Computed values

Q: What does vdW-DF give for SiSBr2 [C2/m]?
A: The V/N is 29 A^3/atom.

Q: What does PBE give for ordered Ge0.1Si0.9 [I-4]?
A: The ΔEf is 0.0 eV atom⁻¹.

Task: estimate the PBEsol result for rock-salt lanthanum monotelluride.
Answer: density of electronic states g(E) within roughly 0.2 eV on either side of the Fermi level 0.672 states/eV per atom and Fermi velocity averaged over the Fermi surface 6.604 10⁵ m/s

Task: estimate the TPSS result for Ru5Rh [P-6m2] (remark: doubtful: it includes the strain energy of another functional's geometry).
Answer: ΔEf 0.0 eV atom⁻¹

Q: What does PBEsol give for ScAlO3 [R32] (+1% uniaxial strain along [0001])?
A: The strain energy per atom is 0.755 meV per atom and the axial stress under uniaxial loading (tensile positive) is 2.564 GPa.

Q: What does PBEsol+D3(BJ) give for ordered Al0.75Ga0.25As [P-43m] (+1.5% (111) biaxial strain) (remark: doubtful: it includes the strain energy of another functional's geometry)?
A: The strain energy per atom is 18.58 meV per atom.

Task: estimate the PET-OMat-S (machine-learned potential) result for ordered InP0.25As0.5Sb0.25 [Cm].
Answer: ΔEf -0.2 eV atom⁻¹

Task: estimate the PBE+D3(BJ) result for WMo2ReS8 [Cm] (under uniaxial strain of -1.5% in the [010] direction).
Answer: density of electronic states g(E) within roughly 0.4 eV on either side of the Fermi level 0.225 states/eV per atom, strain energy per atom 2.425 meV per atom and axial stress under uniaxial loading (tensile positive) -3.004 GPa